Computed values

Q: What does DFT (r2SCAN) give for the (10-10) surface of GaP in P63mc (wurtzite structure, 20.0 Å slab, relaxed in the 1×1 cell, cut between atomic planes 2.22 Å apart, with Ga and P outermost on both sides, for the Ga atom 1.22 Å below the outermost atom)?
A: The vertical shift from the bulk lattice site (positive towards the vacuum) is 0.09 Å, the lateral displacement relative to the bulk-terminated position is 0.08 Å, the net Bader charge is 0.89 e and the d$_{min}$(Ga-P) is 2.356 Å.

Task: estimate the optB88-vdW//rev-vdW-DF2 result for the reaction CN* → C* + N* on Si-terminated HfSi(210) (axes b < c < a) (remark: not checked against measurements; the surface itself rearranges).
Answer: Δ$_{r}$E for separately adsorbed species -0.35 eV

Q: What does DFT (r2SCAN) give for an O atom (bonded to 4 Zn; to 5 Zn without the defect; 2.81 Å from the defect) at an O vacancy (charge 0; the missing O was bonded to 1 Ga and 3 Zn; nearest metals Zn at 1.6 Å, Zn at 1.7 Å, Ga at 1.8 Å, Zn at 2.3 Å and Zn at 3.5 Å) in Ga-Zn-O in the amorphous phase (Ga:Zn at. ratio 1:2) (remark: not checked against measurements; a learned potential made the glass; with the core hole its sign may differ)?
A: The initial-state chemical shift of the O 1s binding energy from its mean in the defect-free film is 0.04 eV and the initial-state chemical shift of the O 1s XPS binding energy from the same atom's defect-free value is -0.21 eV.

Task: estimate the optB88-vdW//rev-vdW-DF2 result for AlH2(acac) adsorbed on Al/Cu-terminated η2-CuAl(001) (axes b < c < a) (acac: acetylacetonate) (remark: the same calculation in rev-vdW-DF2 missed its lab check).
Answer: adsorption energy, with more negative values meaning stronger binding -2.89 eV and reaction energy to form it from solid aluminum and gaseous CH$_{4}$, H$_{2}$O and H$_{2}$ 1.00 eV